1. Al₆Re (Cmcm), Al-rich by 0.2 at.%: r2SCAN + transition-state theory with r2SCAN vibrations (remark: this method missed its lab check on diffusion in compounds; a lower path may exist; may not be converged with the cell's size) Arrhenius activation energy at 300 °C of the net-transport (not tracer) diffusivity of Re (along b) 4.24 eV, log10 of the net-transport (not tracer) diffusivity of Re in cm²/s at 100 °C (along b) -59.7, log10 of the net-transport (not tracer) diffusivity of Re in cm²/s at 300 °C (along b) -39.6, log10 of the net-transport (not tracer) diffusivity of Re in cm²/s at 400 °C (along b) -34.1, prefactor of the net-transport (not tracer) diffusivity of Re (along b) 0.004 cm²/s, activation volume of the net-transport (not tracer) diffusivity of Re (along b) 0.47 atomic volumes